Simulation summary

At the r²SCAN level, Na3Au (space group Fm-3m) shows a formation energy from the elements of -0.18 eV/atom. According to GGA-PBEsol, Zr<sub>2</sub>TaC<sub>3</sub> (space group P-3m1) has a formation energy from the elements of -0.89 eV/atom.